First-principles data

Crystal & Case & Functional & Remark & Mean bond distance of the stretching bonds [Å] & Longitudinal interatomic force constant (Cartesian IFC) of the bond [eV/Å²] & Fraction of the band's vibrational character from the assigned motion [%] \\
\hline
α-cristobalite SiO2(101) with 4.9 single silanols per nm² & band of the Si-O stretch of OH bonded to Si (mixed with the bend of OH bonded to Si; motion of the slab's own bonds; the lower in wavenumber of 2 such; one mode per cell) at the reacting site after the step O-HfCl3* + H2O2 → O-HfCl2(OOH)* + HCl (earlier: HfCl4 binds at O-H and loses Cl as HCl), 1.6 nm² cell & r²SCAN+rVV10 & the product may have lower forms & 1.628 & 25.6 & 50 \\